Calculated properties

HSE06 hybrid DFT gives the La_Sr defect in O₅SrTiV [#15] (1 in 4) a D(E) averaged from about 0.4 eV below to about 0.4 eV above EF of 0.097 states/eV per atom, a spin polarisation in the vicinity of the Fermi level of 97.21 %, a total spin magnetic moment of the cell of 5 Bohr magnetons and a highest spin magnetic moment among all atomic sites of 0.953 Bohr magnetons.
EV93 predicts that the V_Gd⁰ defect (8-fold site) in BiGd₃O₇ [#63] (44-atom cell) has a total spin magnetic moment of the cell of 74 Bohr magnetons and a highest spin magnetic moment among all atomic sites of 6.753 Bohr magnetons.